DFT results

compound & system & theory & remark & Si 2p chemical shift from the average binding energy in the bulk-like region of the elemental Si [eV] \\
\hline
HfO$_{2}$/nitrided SiO$_{2}$ bilayer on a (001)-oriented silicon substrate & Si atom (bonded to 4 O at 1.62 to 1.66 Å; 2.7 Å into the amorphous SiO2 from the Si/SiO2 interface at the channel's upper face) in a stack & HSE06 ΔSCF & atoms' shifts narrowly missed their lab check; one small model of the interface; the frozen core made Si's shifts 12% too large in test molecules; includes this model's interface dipole & 3.41 \\